DFT results

When gold substituting for hafnium in m-HfO2 (charge -2, spin 1/2, about C1 symmetry, nucleus: Hf with 7 O at 2.05 to 2.29 Å, 3.04 Å from the atom with the most spin) is calculated with r2SCAN on HSE06 geometries (remark: hardly checked against measurements for such a metal; the isotropic part lacks core polarization), the Hf-177 isotropic HFCC is -5.92 MHz and the axial part (A∥ − A_iso)/2 of the ¹⁷⁷Hf hyperfine tensor is -0.24 MHz.